Simulation summary

With DFT-HSE06, we obtain for the K6MgO4 (11-20) surface in P6_3mc (top layer K, then KO, from the bulk band edges) (remark: The ionisation energy lies outside the usual range, so it may be wrong) an electron affinity of -0.91 eV.
Calculations on the (101) surface of Sr2CoSi2O7 in P-421m (ending in O (out of 3 O) over Sr, 2 O (out of 3 O) and Si, from the bulk band edges) with r2SCAN+U yield an electron affinity of 1.17 eV.
Calculations on the LiErSe2 (10-14) surface in R-3m (top layer LiErSe2, then LiErSe2, from the bulk band edges) with DFT-HSE06 (remark: 4f levels left out) yield an electron affinity of 3.11 eV.
Calculations on the BiI3-type FeCl3 (10-14) surface (top layer FeCl2, then Cl, from the bulk band edges) with r2SCAN+U+rVV10 yield an electron affinity of 6.29 eV.
With DFT-HSE06, we obtain for the (001) surface of W(PO4)F in C2/c (ending in O over O and W, from the bulk band edges) an electron affinity of 5.84 eV.
With DFT-HSE06, we obtain for the L-SbOF (102) surface in Pnma (top layer half a plane of Sb, then F (out of OF), O and Sb, from the bulk band edges) an electron affinity of 1.50 eV.
With DFT-r2SCAN, we obtain for the (11-1) surface of NdNbO4 in C2/c (ending in O over Nd, from the bulk band edges) (remark: 4f levels left out) an electron affinity of 1.38 eV.
Calculations on the ScAsS (001) surface in Pnma (top layer Sc, then S, from the bulk band edges) with DFT-HSE06 yield an electron affinity of 5.69 eV.
Calculations on the (01-15) surface of K2SrCr2O8 in R-3m (ending in O over 2 O, from the bulk band edges) with DFT-r2SCAN yield an electron affinity of 4.06 eV.
With DFT-r2SCAN, we obtain for the ordered Cu2Cd0.5Zn0.5SnS4 (110) surface in P-42m (top layer CdZnSn2S4, then Cu4S4, from the bulk band edges) an electron affinity of 4.98 eV.
Calculations on the (101) surface of Sr3V2H2O5 in Immm (ending in Sr over O, from the bulk band edges) with DFT-r2SCAN yield an electron affinity of 1.79 eV.
Calculations on the C12H12F4O8Zn (101) surface in P-1 (top layer H (out of HF), then H, half a plane of H2C2O2, F (out of HF) and H2CF, from the bulk band edges) with DFT-HSE06 yield an electron affinity of 2.11 eV.